[PBE0] Cu2InGaO4 in P-3m1, on the lattice of Cu2InAlO4: calculated band gap = 2.81 eV
[HSE06@PBE] cubic zinc sulfide: calculated band gap = 3.40 eV; vs expt.: band gap 3.8 eV (cubic, single crystal)
[DFT (PBE)] tetragonal SnCO4 in I-4, +1.2% biaxial strain in the (001) plane: calculated band gap = 2.61 eV
[r2SCAN+rVV10] orthorhombic Cr2OSCl2 in Pmm2: calculated band gap = 0.95 eV